Crystal & Symmetry & System & Method & Remark & Result \\
\hline
monoclinic SiSSe & P2$_1$/c & +2% [001] uniaxial strain & r2SCAN+D3(BJ) & doubtful: two programs disagree under rev-vdW-DF2 & electron effective mass 0.68 electron masses \\
trigonal CuZnO$_2$ & P3m1 & +2% [1$\bar{1}$00] uniaxial strain & PET-OMat-S (machine-learned potential) & - & energy relative to the unstrained cell 1.555 meV/atom; uniaxial stress, positive in tension 1.958 GPa \\
cubic Ca$_2$WInO$_6$ & Fm$\bar{3}$m & at p = 2 GPa & GGA-PBEsol & - & volume 12.8 Å³ per atom \\
D022-MgAl$_3$ & - & - & GGA-PBEsol & - & volume 17.5 Å³ per atom \\
monoclinic Ba$_4$NiP & P2/m & lattice parameters set to Ba$_4$PtP values & LDA & - & density of states within about 0.2 eV of the Fermi level 0.567 states/eV per atom \\
monoclinic SrMg$_5$Te$_6$ & C2/m & - & HSE & - & computed band gap 1.56 eV \\
cubic WMnFeAl & F$\bar{4}$3m & - & HSE & doubtful & computed band gap 0.30 eV \\
Co4Ga3Ge & R3 & - & GGA-PBEsol & - & formation energy -0.28 eV per atom \\